Calculations on M'-TaGdO<sub>4</sub> with HSE yield a max. atomic spin moment m<sub>s</sub> of 6.936 μ_B.

Calculations on Bi<sub>Si</sub> (next to 5 Ir and 4 Ta) in IrTaSi (space group P2<sub>1</sub>/m, no. 11) (substitution level 1/12) with GGA-PBEsol yield a substitutional energy of 4.62 eV.

Calculations on the (11-20) surface plane of Zn<sub>4</sub>CdS<sub>2</sub>Se<sub>3</sub> (space group R3m, no. 160) (film thickness 6.0 Å) with GGA-PBEsol yield a surface energy σ of 0.45 J/m^2.

Calculations on the (001) surface of Sc2W2C3 (space group C2/m) (10.3 Å film) with r2SCAN+SOC (remark: doubtful: it includes the strain energy of another functional's geometry) yield a surface energy σ of 2.26 J/m^2.

Calculations on Sb<sub>Si</sub> (site 3 of 5) in Nb<sub>4</sub>Ti<sub>4</sub>Si<sub>5</sub>Ge<sub>3</sub> (space group Pm, no. 6) (substitution level 1/10) with r²SCAN yield a DOS near E<sub>F</sub> (about ±0.4 eV) of 0.504 states/eV per atom.

Calculations on the (1 1 0) surface plane of In<sub>3</sub>P<sub>2</sub>Sb (space group Cmc2<sub>1</sub>, no. 36) (film thickness 8.4 Å) with GGA-PBEsol yield a surface energy σ of 0.47 J/m^2.

With r2SCAN-L, we obtain for W<sub>Ag</sub> in face-centered cubic Ag (substitution level 1/27) (remark: doubtful: it includes the strain energy of another functional's geometry) a substitutional energy of 3.87 eV.

Calculations on FeNbP (space group Pnma, no. 62) with DFT-LDA yield a formation energy from the elements of -1.06 eV per atom.

With r2SCAN+SOC, we obtain for the (101) surface of Ti5ZnSb2 (space group I4/mcm) (6.9 Å film) (remark: doubtful: it includes the strain energy of another functional's geometry) a surface energy σ of 1.66 J/m^2.

With GGA-PBEsol, we obtain for GeBi<sub>2</sub>Se<sub>4</sub> (space group R-3m, no. 166) (+0.8% biaxial strain in the (0001) plane, indexed on the ordered cell) a DOS near E<sub>F</sub> (about ±0.4 eV) of 0.454 states/eV per atom.

Calculations on the (1 1 0) surface plane of Ru<sub>2</sub>VNb (space group P4/mmm, no. 123) (film thickness 4.1 Å) with r2SCAN+rVV10 yield a workfunction of 4.55 eV.

With HSE, we obtain for Sr<sub>Ca</sub> in CuYCaSTe<sub>2</sub> (space group Cmcm, no. 63) (substitution level 1/6) a calculated largest E<sub>g</sub> near the Fermi energy of 1.203 eV and a calculated HOMO-LUMO gap of 1.203 eV.

Calculations on the (10-11) surface plane of Mn<sub>7</sub>Zr<sub>6</sub> (space group R-3m, no. 166) (film thickness 12.5 Å) with GGA-PBEsol yield a DOS near E<sub>F</sub> (about ±0.2 eV) of 1.263 states/eV per atom.

Calculations on the (010) surface of Hf2NbWC4 (space group C2/m, No. 12) (7.9 Å slab) with MACE-MPA-0 (machine-learned potential) yield a surface energy σ of 2.65 J/m^2.

Calculations on Ta substituting for Y (site 2 of 2) in Y3Pd12In (space group P4/mmm) (1 in 6) with r2SCAN+SOC yield a DOS near E<sub>F</sub> (about ±0.4 eV) of 0.463 states/eV per atom.

Calculations on the (1 0 0) surface plane of MgCaSi<sub>2</sub>P<sub>4</sub> (space group I-4, no. 82) (film thickness 12.6 Å) with GGA-PBEsol yield a mean nearest-neighbour (NN) spacing of 2.329 Å, a film thickness (nucleus to nucleus) of 12.40 Å and a shortest interatomic distance of 2.163 Å.

With HSE, we obtain for the (0 1 0) surface plane of Si<sub>2</sub>CGe (space group Cm, no. 8) (film thickness 10.0 Å) (remark: doubtful: this k-mesh is coarse for a metal) an electron affinity of 3.97 eV.

Calculations on N<sub>i</sub><sup>0</sup> in TiZrCSe (space group P-6m2, no. 187) (32-atom host supercell) with GGA-PBEsol yield a DOS near E<sub>F</sub> (about ±0.4 eV) of 0.297 states/eV per atom.

With r2SCAN+D3(BJ)-ATM, we obtain for the (1 0 0) surface plane of Ga<sub>2</sub>TiZr<sub>2</sub> (space group P4/mbm, no. 127) (film thickness 10.5 Å) a DOS near E<sub>F</sub> (about ±0.2 eV) of 0.609 states/eV per atom, a spin polarisation of the electronic states near the Fermi level of 15.02 % and a max. atomic spin moment m<sub>s</sub> of 1.267 μ_B.

Calculations on AlNb<sub>4</sub>GeC<sub>2</sub> (space group P-6m2, no. 187) with rev-vdW-DF2 yield a DOS near E<sub>F</sub> (about ±0.2 eV) of 0.380 states/eV per atom.

Calculations on Ni<sub>4</sub>TiP<sub>2</sub> (space group P4<sub>2</sub>/mnm, no. 136) with SOGGA (remark: doubtful: it includes the strain energy of another functional's geometry) yield a formation energy from the elements of -0.81 eV per atom.

With DFT-LDA, we obtain for Sc<sub>3</sub>InO<sub>6</sub> (space group Cm, no. 8) (remark: doubtful: it includes the strain energy of another functional's geometry) a formation energy from the elements of -3.40 eV per atom.

Calculations on Ge<sub>Si</sub> (next to 2 Ag and 1 Si) in Ag<sub>2</sub>Y<sub>3</sub>Si<sub>4</sub> (space group C2/m, no. 12) (substitution level 1/12) with r²SCAN yield a DOS near E<sub>F</sub> (about ±0.4 eV) of 0.341 states/eV per atom.

Calculations on Rb<sub>2</sub>GeClBr<sub>3</sub> (space group Immm, no. 71) with GGA-PBEsol yield an orientationally averaged effective hole mass (harmonic average) of 0.144 m_0, a G<sub>H</sub> of 8.52 GPa, an isotropic Young's modulus in the Voigt–Reuss–Hill (VRH) scheme of 22.32 GPa, a Voigt-Reuss-Hill Poisson ratio ν<sub>VRH</sub> of 0.310, an aggregate compressional wave velocity V<sub>P</sub> of 2.921 km/s and a v<sub>t</sub> (polycrystal) of 1.532 km/s.

With GGA-PBEsol, we obtain for Al<sub>4</sub>Ga<sub>6</sub>AsN<sub>3</sub>P<sub>6</sub> (space group C2, no. 5) a formation energy from the elements of -0.46 eV per atom.

Calculations on the (10-10) surface of ScTiNi (space group P-62m) (14.5 Å film) with SevenNet-0 (machine-learned potential) yield a surface energy σ of 1.79 J/m^2.

Calculations on the (11-20) surface plane of ordered In<sub>0.75</sub>Ga<sub>0.25</sub>Te (space group R-3m, no. 166) (film thickness 4.3 Å) with r²SCAN yield an electron affinity of 4.63 eV.

With optB88-vdW, we obtain for the (0 0 1) surface plane of ordered Si<sub>0.5</sub>Ge<sub>0.5</sub> (space group C2/m, no. 12) (H-passivated thin film, t = 20.1 Å) (remark: doubtful: the cell's symmetry or starting geometry may have kept it from a lower structure) an ionization energy of 4.78 eV.

With HSEsol, we obtain for the (100) surface of LaRu2GeN (space group Cmcm) (7.9 Å film) a DOS near E<sub>F</sub> (about ±0.2 eV) of 0.491 states/eV per atom.

Calculations on a neutral Al-on-Fe antisite (site 2 of 2) in Fe6AlGe (space group P-6m2) (24-atom cell) with PBEsol+DMFT yield a long-time d-shell moment in the paramagnet (maximum over sites) of 1.588 μ_B and a maximum short-time (τ = 0) d-shell moment of 2.237 μ_B.

Calculations on PtCo<sub>2</sub>Ir (space group R-3m, no. 166) with r²SCAN yield a DOS near E<sub>F</sub> (about ±0.2 eV) of 1.013 states/eV per atom, an average v<sub>F</sub> of 3.627 10⁵ m/s, a spin polarisation of the electronic states near the Fermi level of -60.92 % and a max. atomic spin moment m<sub>s</sub> of 2.108 μ_B.

With r2SCAN+rVV10, we obtain for TiSi<sub>4</sub>C<sub>5</sub> (space group Imm2, no. 44) a calculated largest E<sub>g</sub> near the Fermi energy of 1.544 eV and a calculated HOMO-LUMO gap of 1.544 eV.